First-principles data

Crystal; Theory; Remark; Result
cubic Cu₂O(111) covered by cubic Ag(111); r2SCAN+rVV10; this method failed a lab check: work of separation; W_sep 1.75 J m⁻²
rhombohedral AlF₃(10-14) covered by tetragonal AlInAs₂(112) [zincblende (110)]; r2SCAN+rVV10; -; "W_sep 0.858 J m⁻²; minimum atom–atom distance between film and substrate 1.82 Å; interface dipole -1.58 eV"
tetragonal SnO₂(110) covered by orthorhombic ScAlN₂(110) [wurtzite (10-10)], coincidence cell 2; r2SCAN+rVV10; -; "W_sep 1.76 J m⁻²; minimum atom–atom distance between film and substrate 2.01 Å; interface dipole -1.86 eV"
P-43m Cu3TaSe4(110) on I4/m CsAgO(110); r2SCAN+rVV10; -; "W_sep 0.696 J m⁻²; minimum atom–atom distance between film and substrate 1.89 Å; interface dipole 2.06 eV"
Fm-3m Pt(100) on R-3m LiCoO2(10-14), fit 2; r2SCAN+rVV10; this method failed a lab check: work of separation; W_sep 1.94 J m⁻²
I4/mmm CsAuCl3(112) on Fd-3m Si(110); r2SCAN+rVV10; -; "W_sep 1.72 J m⁻²; minimum atom–atom distance between film and substrate 2.09 Å; interface dipole 0.666 eV"
Pm-3m YAg(110) on Fm-3m Cu(110), fit 2; r2SCAN+rVV10; -; "W_sep 3.12 J m⁻²; minimum atom–atom distance between film and substrate 2.65 Å; contact potential difference Φ(film) − Φ(substrate) -1.15 eV"
cubic NaF(100) covered by cubic Ag(100); r2SCAN+rVV10; this method failed a lab check: work of separation; W_sep 0.355 J m⁻²
Pm-3m NbIr3(110) on Pnma LaScO3(100); r2SCAN+rVV10; this method failed a lab check: work of separation; W_sep 2.43 J m⁻²
hexagonal BN(0001) covered by tetragonal Hf₃Te₂(001); r2SCAN+rVV10; this method failed a lab check: work of separation; W_sep 0.338 J m⁻²
P63/mmc ZrNi3(10-10) on P6/mmm LaCu2(10-10), fit 2; r2SCAN+rVV10; -; "W_sep 3.55 J m⁻²; minimum atom–atom distance between film and substrate 2.28 Å; contact potential difference Φ(film) − Φ(substrate) -0.134 eV"
P63/mmc Mg(10-11) on Fm-3m VN(100); r2SCAN+rVV10; -; "W_sep 1.51 J m⁻²; minimum atom–atom distance between film and substrate 2.11 Å; contact potential difference Φ(film) − Φ(substrate) 0.0765 eV"
cubic Ti₃AlN(100) covered by tetragonal In(101), coincidence cell 3; r2SCAN+rVV10; -; "W_sep 2.05 J m⁻²; minimum atom–atom distance between film and substrate 2.89 Å; contact potential difference Φ(film) − Φ(substrate) -0.158 eV"
Ag(111) on TiAl-ended Ti3AlC(001) (antiperovskite structure); r2SCAN+rVV10; -; "W_sep 2.43 J m⁻²; work of adhesion Wad (at most 2γ_metal) 2.43 J m⁻²; wetting angle 16.4 °; film–substrate separation 2.30 Å"
hexagonal Sr₃GaN₃(0001) covered by trigonal La₂O₃(0001); r2SCAN+rVV10; -; "W_sep 1.00 J m⁻²; minimum atom–atom distance between film and substrate 2.23 Å; interface dipole 0.928 eV"
orthorhombic Sb₂S₃(100) covered by cubic ZnS(110); r2SCAN+rVV10; -; "W_sep 0.293 J m⁻²; minimum atom–atom distance between film and substrate 2.50 Å; interface dipole 0.701 eV"
orthorhombic HfTe₅(010) covered by hexagonal AuSn(10-10); r2SCAN+rVV10; -; "W_sep 0.288 J m⁻²; minimum atom–atom distance between film and substrate 2.92 Å; contact potential difference Φ(film) − Φ(substrate) -0.172 eV"
hexagonal BN(0001) covered by cubic CsH(100); r2SCAN+rVV10; -; "W_sep 0.235 J m⁻²; minimum atom–atom distance between film and substrate 3.50 Å; interface dipole 0.122 eV"
cubic SrS(100) covered by tetragonal SrHCl(001), coincidence cell 2; r2SCAN+rVV10; -; "W_sep 0.254 J m⁻²; minimum atom–atom distance between film and substrate 3.16 Å; interface dipole 0.0729 eV"
hexagonal LiNbO₂(0001) covered by tetragonal AgAlS₂(103); r2SCAN+rVV10; -; "W_sep 0.760 J m⁻²; minimum atom–atom distance between film and substrate 2.32 Å; interface dipole 3.98 eV"
Fd-3m Si(110) on I4/mmm Ba4Sb2O(001), fit 2; r2SCAN+rVV10; -; "W_sep 0.878 J m⁻²; minimum atom–atom distance between film and substrate 2.78 Å; interface dipole 2.46 eV"
cubic Rh(111) covered by cubic V(110), coincidence cell 4; r2SCAN+rVV10; -; "W_sep 6.57 J m⁻²; minimum atom–atom distance between film and substrate 2.45 Å; contact potential difference Φ(film) − Φ(substrate) -0.273 eV"
cubic TaN(100) covered by cubic Cu₁₅Si₄(100), coincidence cell 2; r2SCAN+rVV10; -; "W_sep 2.13 J m⁻²; minimum atom–atom distance between film and substrate 1.97 Å; contact potential difference Φ(film) − Φ(substrate) 1.60 eV"
cubic Si(100) covered by cubic MgSc₂S₄(100), coincidence cell 2; r2SCAN+rVV10; -; "W_sep 1.48 J m⁻²; minimum atom–atom distance between film and substrate 2.16 Å; interface dipole 1.04 eV"